{"formula": "Rh2CuAl", "sg": "P4/mmm", "xc": "SevenNet-l3i5 (machine-learned potential)", "volume per atom [Å³ per atom]": 13}
{"formula": "ZnZr3N", "sg": "Pmmm", "xc": "GGA-PBEsol", "volume per atom [Å³ per atom]": 17}
{"formula": "Pt2SSe3", "sg": "P-3m1", "xc": "r²SCAN+rVV10", "volume per atom [Å³ per atom]": 21}
{"formula": "CaRu2GeAs", "sg": "I4mm", "xc": "PET-MAD-S 1.6 (machine-learned potential)", "volume per atom [Å³ per atom]": 18}
{"formula": "Ta2NbVS8", "sg": "Pmm2", "xc": "r²SCAN+D3(BJ)", "volume per atom [Å³ per atom]": 19}
{"formula": "Ag2SiS3", "sg": "Cc", "xc": "HSE06", "volume per atom [Å³ per atom]": 22}
{"formula": "CaZnGeH", "sg": "P4/nmm", "xc": "MACE-MPA-0 (machine-learned potential)", "volume per atom [Å³ per atom]": 17}
{"formula": "ZrZnInAl", "sg": "Pmmm", "xc": "PET-MAD-S 1.6 (machine-learned potential)", "volume per atom [Å³ per atom]": 18}